Computed values

We ran LAK on r²SCAN geometries on a Zn atom (bonded to 4 O at 1.91 to 2.15 Å) in a-Ga-Zn-O (cation ratio Ga:Zn = 1:2) (sample 5, generated by quenching, no defect introduced) (remark: such values missed their lab check; a learned potential made the glass; the sign means little, as η is near 1) and found that its zinc-67 quadrupolar coupling C_Q is 24.9 MHz.